DFT results

Calculations on the Oᵢ–Nb(Zr) center in monoclinic ZrO₂ (charge -2, spin 1/2, about C1 symmetry, nucleus: Zr with 7 O at 2.05 to 2.38 Å, 3.42 Å from the atom with the most spin) with HSE06 hybrid DFT (remark: not checked against measurements) yield a quadrupolar coupling constant of ⁹¹Zr of -32.4 MHz and an asymmetry parameter η of 0.55. Calculations on the N(O)–Al(Hf) center in ordered Hf₀.₅Zr₀.₅O₂ (space group Pc) (polar orthorhombic phase, Hf and Zr in alternate (001) planes, charge +3, spin 1/2, on the O site with 2 Hf and 1 Zr at a mean 2.11 Å, about C1 symmetry, nucleus: Zr with 7 O at 2.09 to 2.28 Å, 3.19 Å from the atom with the most spin) with HSE06 hybrid DFT yield a quadrupolar coupling constant of ⁹¹Zr of -30.6 MHz, an asymmetry parameter η of 0.77, a N↑ − N↓ in the atom's Voronoi cell of 0.005 electrons, a s-projected spin magnetization within the atom's PAW sphere of 0.002 electrons, a p-orbital spin population in the atom's PAW sphere of 0.001 electrons and a d-projected spin magnetization within the atom's PAW sphere of 0.004 electrons.